First-principles data

rhombohedral Pb4Sb2Te2S5 (R-3m, rhombohedral) / the RPA on parting layers (on PBEsol's orbitals, with r2SCAN+rVV10's spacing and relaxation) / exfoliation energy in the random phase approximation: 12.8 meV Å⁻²
rock-salt silver(I) fluoride (Fm-3m, cubic), (331) face / DFT (r2SCAN) / γ_surf: 0.39 J/m²